Calculated properties

With PBEsol, we obtain for Ni$_7$Ag$_2$ (space group P-62m) a magnetic moment per atom of 0.45 μ_B/atom.

Calculations on NbZrVS6 (space group P3m1) with LDA yield a magnetic moment per atom of 0.11 μ_B/atom.

Calculations on SrMnSb2 (space group P4/nmm) with r2SCAN yield a magnetic moment per atom of 0.00 μ_B/atom.

Calculations on CrGa (space group Pm-3m) (+1.6% uniaxial strain along [111]) with PBEsol+SOC yield a magnetic moment per atom of 0.00 μ_B/atom.

Calculations on CoIn$_2$TiO$_6$ (space group R3) (+2.25% biaxial strain in the (0001) plane, other dimensions held) with PBEsol yield a magnetic moment per atom of 0.30 μ_B/atom.

Calculations on MnBi2O6 (space group P-31m) (on the lattice of MgBi2O6) with PBEsol yield a magnetic moment per atom of 0.27 μ_B/atom.

With LDA, we obtain for Fe$_5$Pb (space group P-3m1) a magnetic moment per atom of 1.94 μ_B/atom.

With HSE06, we obtain for Cr3Pb3STe5 (space group Cm) a magnetic moment per atom of 1.00 μ_B/atom.